Calculated properties

According to HISS, a defect pair of arsenic-site tellurium and a missing arsenic atom in AsGa (net spin moment: 1 μB for charge +1, 0 μB for charge 0) (remark: one charge is never the lowest (negative U); from an extrapolated curve; such values missed their lab check) has a reorganization energy in charge state +1, from the optimized geometry of charge state 0 of 0.65 eV. According to HISS, aluminum-site silver in sapphire (Al2O3) (net spin moment: 1 μB for charge -1, 0 μB for charge -2) (remark: such values missed their lab check) has a reorganization energy in charge state -1, from the optimized geometry of charge state -2 of 1.57 eV, a S (q = -1, from the q = -2 geometry) of 45, an effective phonon energy at charge -1, -1/-2 configuration coordinate of 28 meV, a reorganization energy in charge state -2, from the optimized geometry of charge state -1 of 1.66 eV, a S (q = -2, from the q = -1 geometry) of 54 and an effective phonon energy at charge -2, -1/-2 configuration coordinate of 25 meV. According to HSE, a defect pair of a missing hafnium atom and a hydrogen interstitial defect in monoclinic HfO2 (M_tot = 0 μ_B at q = -1, M_tot = 1 μ_B at q = -2, metastable state at q = -2) (remark: one charge is never the lowest (negative U); from an extrapolated curve; such values missed their lab check) has a reorganization energy in charge state -1, from the optimized geometry of charge state -2 of 3.09 eV. At the HSE level, a defect pair of oxygen-site carbon and a hydrogen interstitial defect in β-Ga2O3 (3-fold Ga-coordinated O site, mean distance 1.91 Å, total magnetic moment 1 μB for q = 0 and 0 μB for q = -1) (remark: one charge is never the lowest (negative U); such values missed their lab check) shows a reorganization energy in charge state 0, from the optimized geometry of charge state -1 of 1.09 eV, a S (q = 0, from the q = -1 geometry) of 26, an effective phonon energy at charge 0, 0/-1 configuration coordinate of 36 meV, a reorganization energy in charge state -1, from the optimized geometry of charge state 0 of 1.15 eV, a S (q = -1, from the q = 0 geometry) of 26 and an effective phonon energy at charge -1, 0/-1 configuration coordinate of 39 meV. At the r²SCAN level, a defect pair of a substitutional antimony dopant and a native silicon interstitial in Si (net spin moment: 1 μB for charge +2, 0 μB for charge +1) (remark: it has rearranged away from the named sites; the pair isn't bound at some charges; such values missed their lab check) shows a reorganization energy in charge state +2, from the optimized geometry of charge state +1 of 0.18 eV, a S (q = +2, from the q = +1 geometry) of 9.1, an effective phonon energy at charge +2, +2/+1 configuration coordinate of 19 meV, a reorganization energy in charge state +1, from the optimized geometry of charge state +2 of 0.15 eV, a S (q = +1, from the q = +2 geometry) of 8.4 and an effective phonon energy at charge +1, +2/+1 configuration coordinate of 18 meV. At the HISS level, Mn on Zr's site in monoclinic ZrO2 in P21/c (net spin 4 μB at charge -1 and 5 μB at charge -2) (remark: such values missed their lab check) shows a reorganization energy in charge state -1, from the optimized geometry of charge state -2 of 1.59 eV, a S (q = -1, from the q = -2 geometry) of 33, an effective phonon energy at charge -1, -1/-2 configuration coordinate of 44 meV, a reorganization energy in charge state -2, from the optimized geometry of charge state -1 of 1.79 eV, a S (q = -2, from the q = -1 geometry) of 45 and an effective phonon energy at charge -2, -1/-2 configuration coordinate of 36 meV. At the r²SCAN level, a defect pair of nitrogen-site arsenic and a native nitrogen interstitial in GaN (net spin moment: 0 μB for charge +3, 1 μB for charge +2) (remark: it has rearranged away from the named sites; one charge is never the lowest (negative U); such values missed their lab check) shows a reorganization energy in charge state +3, from the optimized geometry of charge state +2 of 1.32 eV. At the r²SCAN level, titanium-site vanadium in rutile (O2Ti) (net spin moment: 0 μB for charge +1, 1 μB for charge 0) (remark: depends on the cell's size; such values missed their lab check) shows a reorganization energy in charge state +1, from the optimized geometry of charge state 0 of 0.96 eV, a S (q = +1, from the q = 0 geometry) of 24, an effective phonon energy at charge +1, +1/0 configuration coordinate of 33 meV and an effective phonon energy at charge 0, +1/0 configuration coordinate of 28 meV. At the DD-r²SCAN level, a defect pair of carbon-site phosphorus and a missing carbon atom in 4H-CSi in #186 (h and k C sites, moment 1 μB for q = +2 and 0 μB for q = +1, metastable structure for q = +2) (remark: such values missed their lab check) shows a reorganization energy in charge state +2, from the optimized geometry of charge state +1 of 0.63 eV, a S (q = +2, from the q = +1 geometry) of 14, an effective phonon energy at charge +2, +2/+1 configuration coordinate of 40 meV, a reorganization energy in charge state +1, from the optimized geometry of charge state +2 of 0.61 eV, a S (q = +1, from the q = +2 geometry) of 13 and an effective phonon energy at charge +1, +2/+1 configuration coordinate of 41 meV.